Computed values

HSE predicts that NaAgLiRhH6 [P3m1] (remark: doubtful: it includes the strain energy of another functional's geometry) has an energy of mixing from Na2LiRhH6 and Ag2LiRhH6 in the P-3m1 structure of 6.849 meV/atom.